Simulation summary

## rhombohedral GdSbBr6 (R3)
r2SCAN+rVV10 results
computed least direct gap: 2.88 eV

## monoclinic scandium gallium oxide ScGaO3 (C2/m)
HSE results
computed least direct gap: 5.33 eV

## hexagonal rubidium barium antimonide RbBaSb (P63/mmc)
HSE results
computed least direct gap: 1.14 eV

## monoclinic technetium zinc gallium silicide Tc5ZnGa3Si6 (Cc)
HSE results
computed least direct gap: 1.44 eV

## SnP2Se6 (Fdd2)
HSE results
computed least direct gap: 1.82 eV
computed band gap with spin-orbit coupling: 1.73 eV

## trigonal calcium metaniobate (P-31m)
HSE results
computed least direct gap: 5.27 eV
density: 4.47 g/cm³
energy above competing phases: 32 meV/atom
observed: CaNb2O6 (Pbcn): density = 4.72 g/cm³

## monoclinic Zr2HS3Cl3 (Cm)
HSE results
computed least direct gap: 3.27 eV

## trigonal Ga2ScAsO6 (P-3)
HSE results
computed least direct gap: 5.11 eV

## tetragonal thallium copper selenide TlCuSe (P4/nmm)
HSE results
computed least direct gap: 1.49 eV

## hexagonal Au3Rb4Se3Br (P-6m2)
HSE results
computed least direct gap: 2.52 eV
computed band gap with spin-orbit coupling: 2.40 eV

## Li5InO4 (P2/m)
HSE results
computed least direct gap: 5.25 eV

## Cs3Pb2F7 (Pnma)
HSE results
computed least direct gap: 5.04 eV

## trigonal Mo2B2TeSe5 (P3m1)
r2SCAN+D4 results
computed least direct gap: 1.25 eV

## hexagonal rubidium silver thorium fluoride RbAgThF6 (P-6)
r²SCAN results
computed least direct gap: 3.98 eV

## monoclinic ordered SnTe0.5Se0.5 (P21/m)
r2SCAN+rVV10 results
computed least direct gap: 0.22 eV

## monoclinic rubidium barium mercury fluoride Rb2BaHg2F4 (C2/m)
HSE results
computed least direct gap: 2.85 eV

## β-zirconium nitride iodide
HSE results
computed least direct gap: 2.75 eV
computed band gap with spin-orbit coupling: 1.07 eV

## tetragonal beryllium molybdate (I-4)
HSE results
computed least direct gap: 5.70 eV

## gamma-silver monoiodide
HSE results
computed least direct gap: 2.50 eV
observed: band gap = 2.85 eV (γ)

## LuAgS2 (I41md)
HSE results
computed least direct gap: 3.30 eV

## cubic GeSi2N4 (Fd-3m)
HSE results
computed least direct gap: 4.82 eV
density: 5.05 g/cm³
energy above competing phases: 78 meV/atom

## orthorhombic thallium tantalum oxide Tl3TaO4 (Imm2)
r2SCAN+rVV10 results
computed least direct gap: 3.13 eV

## tetragonal zirconium nickel gallium antimonide Zr2Ni2GaSb (P-4m2)
HSE results
computed least direct gap: 0.30 eV

## cubic cesium tin oxide Cs2Sn2O3 (Pm-3m), no spin
r2SCAN+rVV10 results
computed least direct gap: 2.17 eV

## tetragonal NbRb2O3F (I4mm)
HSE results
computed least direct gap: 3.88 eV

## rhombohedral potassium lead tin oxide K2PbSnO3 (R3m)
HSE results
computed least direct gap: 2.03 eV

## monoclinic potassium pyrosulphate (C2/m)
HSE results
computed least direct gap: 7.22 eV

## trigonal copper magnesium telluride Cu2MgTe2 (P-3m1)
GGA-PBE results
computed least direct gap: 0.82 eV

## orthorhombic lead(II) titanate (Cmcm)
HSE results
computed least direct gap: 2.93 eV

## GeH2·NH3·H2O (P21/c)
HSE results
computed least direct gap: 3.80 eV

## monoclinic calcium palladium titanium oxide Ca2PdTiO6 (P21/m)
HSE results
computed least direct gap: 1.82 eV

## rhombohedral Al3MgTe4I (R3m)
HSE results
computed least direct gap: 2.07 eV